Simulation summary

We ran PET-MAD-S 1.6 (machine-learned potential) on the point defect Cd_In in PdAu4In2 (Cmmm) (1 in every 8 substituted) and found that its substitution energy is 0.1 eV.

We ran HSE06 hybrid DFT on Ba substituting for Sr in Sr4SbAs (P4/mmm) (1 in 16) and found that its density of states within about 0.4 eV of the Fermi energy is 0.426 states/eV per atom.

We ran HSE06 hybrid DFT on BaCo2Si2 (I4/mmm) and found that its density of states within about 0.2 eV of the Fermi energy is 0.205 states/eV per atom.

When the (110) surface of Fe5Pt4Pd (P2/m) (6.9 Å film) is calculated with HSE12s (remark: doubtful: it includes the strain energy of another functional's geometry), the surface energy is 1.7 J/m^2.

We ran HLE16 on an atomically thin sheet of aluminium thiophosphate (C2/m) (2L) and found that its CBM depth below vacuum is 5.3 eV.

When the point defect Te_Se in Zn4S3Se (P6_3mc) (1 in every 6 substituted) is calculated with HSE06 hybrid DFT, the calculated largest energy gap near the Fermi level is 2.256 eV and the calculated energy gap between occupied and unoccupied states is 2.256 eV.

We ran DFT (PBEsol) on the (110) surface of TiFe2Rh (F-43m) (8.3 Å film) (remark: doubtful) and found that its surface energy is 2.5 J/m^2.

When Au4Ag (I4/mmm) is calculated with HSE06 hybrid DFT, the density of states within about 0.4 eV of the Fermi energy is 0.217 states/eV per atom.

When the point defect Au_Si in 1T-silicon ditelluride (25% Au substitution) is calculated with rev-vdW-DF2, the density of states within about 0.4 eV of the Fermi energy is 0.532 states/eV per atom.

We ran DFT-LDA on the (0001) surface of Co2Si3 (P-3m1) (9.3 Å film) (remark: doubtful: a missing or small moment may come from starting with too little spin, or none) and found that its density of states within about 0.2 eV of the Fermi energy is 0.695 states/eV per atom.

When chalcopyrite copper aluminum selenide is calculated with DFT-LDA, the calculated largest energy gap near the Fermi level is 0.850 eV and the calculated energy gap between occupied and unoccupied states is 0.850 eV. When it is measured, the band gap is 2.7 eV (chalcopyrite, 298 K).

We ran r2SCAN meta-GGA on the (110) surface of SrCa2Au3 (P4/mmm) (7.7 Å film) (remark: doubtful) and found that its density of states within about 0.2 eV of the Fermi energy is 0.728 states/eV per atom.

We ran HSE12s on LaIr2Ga2 (I4/mmm) and found that its density of states within about 0.4 eV of the Fermi energy is 0.390 states/eV per atom.

When the point defect Cu_Ag in HfCo4Ag (F-43m) (1 in every 4 substituted) is calculated with r2SCAN+rVV10, the density of states within about 0.4 eV of the Fermi energy is 0.917 states/eV per atom, the near-E_F spin polarization is -56.19 %, the net magnetic moment of the simulation cell (spin only) is 23.31 μ_B and the largest local magnetic moment (spin contribution) is 1.755 μ_B.

When the point defect Ga_Al in NbAuAl (P-6m2) (1 in every 12 substituted) is calculated with PET-OMAD-S (machine-learned potential), the substitution energy is 0.1 eV.

When the Fe5Si (10-10) surface (P-3m1) (film 6.8 angstroms in thickness) is calculated with DFT (PBEsol), the work function Φ is 4.4 eV.